Simulation summary

Crystal; Case; Method; Remark; Piezoelectric constant d33 [pm/V]; Piezoelectric constant d31 [pm/V]; Piezoelectric constant d32 [pm/V]; Piezoelectric constant d15 [pm/V]; Piezoelectric constant d24 [pm/V]; Piezoelectric constant d33,f of a clamped film (along c) [pm/V]
polar orthorhombic (Pca21) ZrO2 with Ba on 3.12% of the cation sites and Nb on 6.25% of the cation sites; stress-free, one quasi-random Zr29Nb2BaO64 cell, single domain, axis 1 the long one and 3 along the polarization as counted from fluorite; HSE06 hybrid DFT; not checked against measurements; -2.1; -8.4; -2.4; -4.4; 9.6; -4.73